* monoclinic MnCr11As7 [Pm]: PBE lattice constant a 9.209 Å, lattice constant b 3.602 Å, lattice constant c 9.211 Å, β of the conventional cell 119.8 °
* Cu2CoSnSe4 [Fmm2], +3% uniaxial strain along [001]: PBEsol lattice constant a 7.829 Å, lattice constant b 7.875 Å, lattice constant c 11.39 Å, density 5.871 g/cm³, mean distance to the nearest neighbour 2.376 Å, shortest distance from Sn to its first shell of neighbours 2.634 Å [expt.: unstrained Cu2CoSnSe4 (tetragonal, I-42m): density 5.66 g/cm³ (calculated from X-ray cell)]
* monoclinic GeSi2N4 [Pm], -1.6% uniaxial strain along [100]: PBEsol lattice constant a 7.639 Å, lattice constant b 2.972 Å, lattice constant c 7.780 Å, density 3.984 g/cm³, mean distance to the nearest neighbour 1.751 Å, shortest distance from N to its first shell of neighbours 1.723 Å
* trigonal RuTa4S8 [P-3m1]: PBE+D3(BJ) lattice constant a 3.324 Å, lattice constant c 23.54 Å, density 7.974 g/cm³, mean distance to the nearest neighbour 2.448 Å, shortest distance from Ru to its first shell of neighbours 2.378 Å, longest distance from Ru to its first shell of neighbours 2.378 Å